First-principles data

Calculations on Ga_Al point defect close to the interface of amorphous Al2O3 on amorphous InGa3Zn2O8 (0.3 Å from interface 2 in a-Al2O3, coordinated by 4 O) with DFT (r2SCAN) (remark: one site in one model; shallow levels aren't counted) yield a q(EF = E_VBM), a-InGa3Zn2O8 of 2 e and a charge state of lowest formation energy at the conduction band minimum of amorphous InGa3Zn2O8 of 0.00 e.
With DFT (r2SCAN), we obtain for oxygen interstitial near the heterointerface of an amorphous HfO2 film on amorphous InGa3Zn2O8 (2.5 Å deep in amorphous HfO2 measured from interface 1, +2 state with 2 Hf and 1 O neighbours, -2 state with 3 Hf and 1 Zn neighbours) (remark: one site in one model; shallow levels aren't counted; includes a wider rearrangement of the stack; the defect moves or rebonds away from this site; its depth differs with its charge) a q(EF = E_VBM), a-InGa3Zn2O8 of 2 e and a charge state of lowest formation energy at the conduction band minimum of amorphous InGa3Zn2O8 of -2 e.